Computed values

Ir3PtGe4 (Pm, #6) was studied in r2SCAN meta-GGA, where its cell parameter a equals 5.574 Å, its b equals 3.594 Å and its lattice parameter c equals 6.297 Å. Within r2SCAN meta-GGA, V(Nb)[0] in NbNi5 (F-43m, #216) (24-atom supercell) is found to have a near-Fermi-level density of states (DOS, window half-width ≈ 0.4 eV) of 1.268 states/eV per atom. Within r2SCAN+SOC, V7W2Mo2 (C2/m) (remark: doubtful: it includes the strain energy of another functional's geometry) is found to have a formation enthalpy of -0.08 eV atom⁻¹. the (100) CaNbO3 surface (Pnma, #62) (film 11.3 angstroms in thickness) was studied in SevenNet-0 (machine-learned potential), where its γ_surf equals 0.92 J/m². F(i)[0] in Rb2NaRuF6 (Fm-3m, #225) (30-atom supercell, elemental reference states) was studied in DFT (PBEsol), where its formation energy E_f equals -1.31 eV. Cd5Hg3Te8 (P-4, #81) was studied in WC, where its calculated electronic gap between occupied and empty levels equals 0.000 eV. Within HSE06 hybrid DFT, Mo substituting for Zr (14-fold site) in Zr4In2N (I41/amd) (1 in 16) is found to have a near-Fermi-level density of states (DOS, window half-width ≈ 0.4 eV) of 0.435 states/eV per atom. Within r2SCAN+SOC, Rh(Sb)[0] in Zr6RhSb2 (P31m, #157) (27-atom supercell) is found to have a near-Fermi-level density of states (DOS, window half-width ≈ 0.4 eV) of 0.835 states/eV per atom. Within r2SCAN+rVV10, the (101) Y5RhPd4 surface (P4/mmm, #123) (film 13.5 angstroms in thickness) is found to have an electron work function of 3.55 eV. The (001) surface of BaSiO3 (P212121) (12.4 Å film) was studied in HSE06 hybrid DFT, where its γ_surf equals 0.43 J/m². N(O) (next to 4 La) in La2Mo2O7 (I41/amd, #141) (1 out of 28) was studied in HSE06 hybrid DFT (remark: doubtful: the cells may differ in a second way, such as a distortion that only some of them made, so their differences needn't come from the stated change), where its near-Fermi-level density of states (DOS, window half-width ≈ 0.4 eV) equals 0.109 states/eV per atom and its largest single-site spin moment (m_max) equals 1.378 μB. V(S)[0] (next to 2 Cd and 2 Ga) in AgCd2GaS2Se2 (Pm, #6) (32-atom supercell, elemental reference states) was studied in HSE06 hybrid DFT (remark: doubtful: it includes the strain energy of another functional's geometry), where its formation energy E_f equals 3.63 eV.